First-principles data

PET-MAD-S 1.6+D3(BJ) (machine-learned potential) predicts that a two-dimensional crystal of InGaS2 (space group P63mc) (1 layer) has an energy of cleavage of 0.3 J m-2.
MACE-MPA-0+D3(BJ) (machine-learned potential) gives a sheet of Bi4S3Se3 (space group C2/m) (2 layers) an energy of cleavage of 0.3 J m-2.
r²SCAN+rVV10 predicts that a two-dimensional crystal of SnO (space group Pmn21) (2 layers) has an energy of cleavage of 0.4 J m-2.
PET-MAD-S 1.6+D3(BJ) (machine-learned potential) predicts that a two-dimensional crystal of ScSb3Se2Te4 (space group Pm) (2 layers) has an energy of cleavage of 0.4 J m-2.